Simulation summary

LaPd (space group Cmcm); AM05; density of electronic states g(E) within roughly 0.2 eV on either side of the Fermi level: 0.753 states/eV per atom; ⟨vF⟩: 4.911 10⁵ m/s